{"formula": "RuAl(110) (clean surface)", "case": "surface Ru atom (bonded to H, 6 Al and 4 Ru; level with the adsorbate-free surface's top heavy atom; one of 2 alike) beside reacted HI (split into I (on Ru) and H (on Ru)), coverage 1.00 per nm²", "xc": "PBEsol ΔSCF on r2SCAN+rVV10 geometries", "remark": "its lab check passed, but had no case like this; other products may be lower", "XPS chemical shift of Ru 3d5/2 from the substrate component [eV]": -0.05}